Computed values

V3TiO8 (P1) by r2SCAN+U and HSE06 (remark: signs depend on the cell's orientation) => piezoelectric stress coefficient e21 0.33 C m⁻², piezoelectric stress coefficient e22 -0.48 C m⁻², piezoelectric stress coefficient e23 0.15 C m⁻², piezoelectric stress coefficient e24 0.04 C m⁻², piezoelectric stress coefficient e25 0.02 C m⁻², piezoelectric stress coefficient e26 -0.15 C m⁻²
CaC6 (R-3m) by DFT-r2SCAN => SC transition temperature (mu star = 0.10) 17 K, SC transition temperature (mu star = 0.16) 9.9 K